{"formula": "N2H4* dissociation to 2 NH2* on Mo(110) pre-covered with 3.6 Br atoms/nm²", "case": "1.12 nm² surface supercell", "xc": "harmonic transition-state theory on r2SCAN+rVV10//rev-vdW-DF2", "remark": "the same calculation in rev-vdW-DF2 missed its lab check on clean surfaces' barriers; any barrier to entering the layer is left out", "log10 of the reactive sticking probability at 300 °C, assuming no blocking by the layer": 0.0}
{"formula": "Al(CH3)2Cp adsorbed on Al/Co-terminated CoAl(110)", "xc": "RPBE//rev-vdW-DF2", "remark": "the same calculation in rev-vdW-DF2 missed its lab check; some starts fell apart, so it may be short-lived", "formation energy (against Al(CH3)2Cp(g)) [eV]": 0.13, "energy of formation from Al(s), CH4(g) and H2(g) [eV]": 7.94}
{"formula": "thermal atomic layer deposition of ruthenium on Ru(0001) with (ethylbenzene)(1,3-butadiene)ruthenium (EBBDRu) as the precursor and HCOOH as the co-reactant", "case": "doses: 10 Pa for 2 s then 100 Pa for 10 s, with 5 s purges, PhEt: ethylbenzene", "xc": "a mean-field microkinetic model on optB88-vdW//rev-vdW-DF2 (worse than guessing on published processes)", "remark": "this model missed its lab check; the precursor already loosens a ligand as it lands; the model has no sink for the precursor's carbon, so any that stays limits growth; no sign that the precursor is stable", "T_max of the ALD window (temperature scan from 50 to 400 °C) [°C]": 400}
{"formula": "addition reaction RuO4 + CH3OH → RuO3(CH3O)(OH) in the gas phase", "xc": "transition-state theory with Eckart tunneling on ωB97M-V//ωB97X-D3(BJ)", "remark": "not checked against measurements; may be far slower at low pressure", "base-10 logarithm of the limiting high-pressure rate constant k_∞ in cm³ molecule⁻¹ s⁻¹ at 100 °C": -30.1, "base-10 logarithm of the limiting high-pressure rate constant k_∞ in cm³ molecule⁻¹ s⁻¹ at 200 °C": -26.6, "base-10 logarithm of the limiting high-pressure rate constant k_∞ in cm³ molecule⁻¹ s⁻¹ at 300 °C": -24.3, "base-10 logarithm of the limiting high-pressure rate constant k_∞ in cm³ molecule⁻¹ s⁻¹ at 400 °C": -22.7}
{"formula": "Si3N4 on the polar faces of GaN", "case": "N atom (bonded to 3 Si at 1.66 to 1.78 Å; 2.6 Å from the defect's centre; 4.5 Å into the amorphous Si3N4 from the interface at the Ga face (0001) of GaN) at an N vacancy (charge +1; 5.5 Å into the amorphous Si3N4 from the interface at the Ga face (0001) of GaN) in a stack", "xc": "PBEsol ΔSCF on HSE06 geometries", "remark": "atoms' shifts narrowly missed their lab check; one small model of the interface; includes this model's interface dipole", "N 1s core-level shift (CLS) from the mean binding energy inside the GaN in the absence of the defect [eV]": 0.02, "initial-state component of the N 1s binding-energy shift, referenced to the average peak position inside the pristine GaN [eV]": -0.70, "screening contribution to the N 1s core-level shift, referenced to the average inside the GaN without the defect [eV]": 0.72}
{"formula": "gas-phase dissociative electron attachment e⁻ + Ge(OMe)2 → Ge(OMe) + OCH3⁻", "xc": "B2GP-PLYP-D3(BJ)//ωB97X-D3(BJ)", "remark": "not checked against measurements", "thermodynamic threshold energy at 0 K [eV]": 2.50}
{"formula": "hydrogen-terminated silicon (111) surface (one H per topmost atom) after replacing 2.6 hydrogen atoms per square nanometer with fluorine", "case": "recoil ejection of F from the surface, PKA: outermost F with 1 F–Si bond to the surface, direction: outward normal, cell: 1.15 nm², temperature: 0 K", "xc": "r2SCAN molecular dynamics", "remark": "this method missed its lab check on differences between elements' cohesive energies; from the kinematics of one elastic head-on hit from behind, so not a sputtering threshold", "min. He ion impact energy for threshold recoil [eV]": 11.4, "min. Ne ion impact energy for threshold recoil [eV]": 6.53, "min. Ar ion impact energy for threshold recoil [eV]": 7.47, "min. Kr ion impact energy for threshold recoil [eV]": 10.8, "min. Xe ion impact energy for threshold recoil [eV]": 14.8, "incident e⁻ energy at the onset of ejection by direct momentum transfer [keV]": 53.7}
{"formula": "amorphous form of Ga2O3", "case": "Ga atom (bonded to 4 O; 3.50 Å from the defect) at an O vacancy holding one H (charge -1; as H on metal; the missing O was bonded to 3 Ga; nearest metals Ga at 1.6 Å, Ga at 1.9 Å, Ga at 2.4 Å, Ga at 3.2 Å and Ga at 3.5 Å)", "xc": "r2SCAN", "remark": "not checked against measurements; a learned potential made the glass; metals trap two of the electrons, and in HSE06 such forms are almost never as stable as charge +1; without the cell's charged background, about 0.2 eV higher per unit of positive charge; with the core hole its sign may differ", "ΔE_B(Ga 1s, initial state) with respect to the pristine-film Ga average [eV]": -0.41, "initial-state ΔBE(Ga 1s) vs. the same atom without the defect [eV]": -0.09}
{"formula": "interstitial C at the (011) twin boundary in C54 TiSi2", "case": "most stable site, one solute atom per 1.13 nm², with a the shortest axis and c the longest", "xc": "r2SCAN", "shortest C-Si distance from the solute [angstrom]": 1.92, "shortest C-Ti distance from the solute [angstrom]": 2.47, "Bader partial charge of the C impurity atom [e]": -2.68, "site volume of the C solute from Voronoi tessellation [Å^3]": 9.0}
{"formula": "the transition state in the aqueous oxidation of the Ge-Ge bond of GeH(SiH3)2-GeH3 (a cluster model of SiGe) by peracetic acid", "case": "3 further explicit waters, etchant at 1 mol/L, one-step oxidation; at this point: 2 Ge-O bonds form, Ge-Ge breaks and O-O breaks", "xc": "B3LYP-D4/C-PCM", "internuclear distance of the scissile Ge–Ge bond to the leaving group [angstrom]": 2.594, "magnitude of the imaginary frequency ν‡ [cm^-1]": 526, "forming Ge–O bond distance [angstrom]": 2.577, "angle θ between the incipient bond and the bond to the leaving group (LG) [degrees]": 54}
{"formula": "low-density non-crystalline InGaZnO4 (mass density 5.24 g/cm³)", "case": "O atom (bonded to 2 Ga and 1 Zn; 3.64 Å from the defect) at interstitial H (charge +1; as a hydroxyl; nearest metals Ga at 2.3 Å, Zn at 2.6 Å, Zn at 2.8 Å, Ga at 3.3 Å and In at 3.5 Å)", "xc": "r2SCAN", "remark": "not checked against measurements; a learned potential made the glass; without the cell's charged background, about 0.2 eV higher per unit of positive charge; with the core hole its sign may differ", "ΔE_B(O 1s, initial state) with respect to the pristine-film O average [eV]": 0.07, "initial-state ΔBE(O 1s) vs. the same atom without the defect [eV]": 0.01}
{"formula": "gas-phase reaction AsMe2(SMe) → AsMe2 + SMe", "xc": "ωB97M-V//PBE0-D3(BJ)", "remark": "not checked against measurements", "BDE_298 [kJ mol⁻¹]": 250.8, "ΔG (298 K, 1 bar) [kJ mol⁻¹]": 204, "ΔG (500 K, 1 bar) [kJ mol⁻¹]": 172, "ΔG (700 K, 1 bar) [kJ mol⁻¹]": 140}
{"formula": "a-SiO2 with a low mass density", "case": "one HCl molecule, lowest-energy interstitial site of one cell, centre 3.27 Å from the nearest pristine host atom, shortest contact with the host H···O 2.00 Å", "xc": "r2SCAN on r2SCAN+rVV10 geometries", "remark": "not checked against measurements; the glass is a bond-switching model", "incorporation energy relative to the isolated gas species (negative if bound) [eV]": -0.20}
{"formula": "pair of neutral F and Cr atoms in vacuum", "case": "CM-frame energies, classical scattering off the repulsive wall of the lowest electronic state found", "xc": "scalar-relativistic CCSD(T)", "remark": "not checked against measurements", "diffusion cross-section Q⁽¹⁾ at E = 100 eV [Å²]": 2.18, "diffusion cross-section Q⁽¹⁾ at E = 300 eV [Å²]": 1.24, "diffusion cross-section Q⁽¹⁾ at E = 1000 eV [Å²]": 0.618}
{"formula": "SiI4 adsorbed on the bare (110) facet of W", "case": "coverage 0.88 per nm², reacted: split into Si (on W) and 4 × I (on W), 4 I-Si bonds opened", "xc": "r2SCAN+rVV10", "E_c^nl contribution to E_ads [eV]": -1.25}
{"formula": "an isolated pair of neutral Al and S atoms", "case": "lowest electronic state found, spin-unrestricted", "xc": "scalar-relativistic r2SCAN", "remark": "spin-contaminated, so the true ground state's may differ", "N↑ − N↓ at 0.3 Å separation": 1}
{"formula": "adsorbate-free Ir(111)", "case": "reaction Hf(NMe2)4 → Hf(NMe2)3* + NMe2* (dissociative adsorption), slab model with a 1.02 nm² lateral cell", "xc": "r2SCAN+rVV10", "remark": "crowded by its periodic images; the saddle covers only a later part of the step", "TS bond length of the Hf–N bond that is cleaved [angstrom]": 3.08, "lower-bound estimate of the transition structure's imaginary frequency [cm^-1]": 31}
{"formula": "amorphous HfO2 film surface with an areal OH density of 6.7/nm²", "case": "tetrakis(tert-butoxo)hafnium adsorbed on a full inhibitor layer of acetylacetone (enol) (bound by Hacac + OH* → C5H7O2* + H2O; 3.3 per nm²), 1.19 nm² of surface per supercell", "xc": "rev-vdW-DF2//r2SCAN+rVV10", "remark": "not checked against measurements; crowded by its periodic images; one patch of a glass that a learned potential made", "non-dissociative adsorption energy (negative if bound) [eV]": -0.90}
{"formula": "gas-phase reaction YCl3(CO) → YCl3 + CO", "xc": "PBE0-D3(BJ)", "initial-state Y-C bond length for the ligand that is lost [angstrom]": 2.606, "total Wiberg-Mayer bond index to the leaving ligand": 0.38, "relaxed force constant of the bond that breaks [N/m]": 48, "sum of Bader atomic charges over the leaving ligand in the reactant [e]": 0.03, "non-ZPE-corrected dissociation energy to fragments in their unrelaxed geometries [kJ mol⁻¹]": 65}
{"formula": "copper (Cu)", "sg": "Fm-3m", "case": "uniaxial tension along [100] superimposed on a constant hydrostatic tensile stress of 2 GPa, other stress components relaxed, stress and strain relative to the hydrostatic state", "xc": "RPBE", "σ_true at 1% tensile strain [GPa]": 0.67, "σ_true at 2.5% tensile strain [GPa]": 1.78, "σ_true at 5% tensile strain [GPa]": 3.78, "σ_true at 7.5% tensile strain [GPa]": 5.92, "σ_true at 10% tensile strain [GPa]": 8.05}
{"formula": "amorphous In-Zn oxide (In:Zn = 2:1)", "case": "In atom (neighbours O at 2.02, 2.06, 2.07 and 2.09 Å; nearest metal Zn at 3.16 Å; 2.63 Å from the defect) at an O vacancy (charge +1; the missing O was bonded to 2 In and 2 Zn; nearest metals In at 1.8 Å, Zn at 2.3 Å, Zn at 2.6 Å, In at 2.6 Å and Zn at 3.3 Å)", "xc": "HSE06 on r2SCAN geometries", "remark": "not checked against measurements; a learned potential made the glass; it may ionize in a larger cell; this method's Ga and In couplings were 30 to 70% too small in two measured radicals; the isotropic part lacks core polarization; this form is never the stable one in HSE06", "isotropic hyperfine parameter a for In-115 [MHz]": -22.2, "principal ¹¹⁵In hyperfine coupling constant of least magnitude [MHz]": -20.1, "principal value of A(¹¹⁵In) with the second-largest magnitude [MHz]": -22.0, "¹¹⁵In HFCC (largest-magnitude principal component) [MHz]": -24.5}
{"formula": "wurtzite aluminum nitride", "case": "B dopant on an Al site adjacent to an O dopant on a N site, charge -1, atom: B with 3 N at 1.66 to 1.69 Å and 2 Al at 2.19 to 2.20 Å, part of the defect", "xc": "r2SCAN", "QTAIM atomic charge of B in the ground state [e]": 0.76}
{"formula": "aqueous cleavage of the Si-H bond of Si(SiH3)(PH2)(OH)-H (a cluster model of silicon with phosphorus) by OH⁻", "case": "3 additional explicit water molecules, 1 M etchant, associative mechanism", "xc": "ωB97M-V/SMD//B3LYP-D4", "remark": "this method missed its lab check; the change with temperature is unreliable", "maximum Gibbs energy rise from the reactants or any minimum to a later transition state at 80 °C [kJ mol⁻¹]": 54.9, "log10(k_Eyring/s⁻¹) per bond at 80 °C with 1 mol/L etchant": 4.7}
{"formula": "loss of one H atom from adsorbed CH3CHCH2 to the Al/Ni-terminated NiAl(110) surface, leaving CH3CHCH* and H*", "xc": "harmonic transition-state theory on rev-vdW-DF2", "remark": "this method missed its lab check on barriers", "decadic logarithm of the forward rate coefficient in s⁻¹ at 200 °C": 5.8, "decadic logarithm of the forward rate coefficient in s⁻¹ at 300 °C": 7.0, "decadic logarithm of the forward rate coefficient in s⁻¹ at 400 °C": 7.9, "log₁₀(k_−1/s⁻¹), reverse step, per site with θ = 1 for each reacting adsorbate, T = 300 °C": 6.8, "log₁₀ of the surface reaction probability per collision from the gas phase at 300 °C": -6.7}